DFT results

When trigonal ordered In₀.₅Al₀.₅Sb(112̄0) surface (P3m1) (4.5 Å slab) is calculated with SCAN, the ionization energy is 5.37 eV.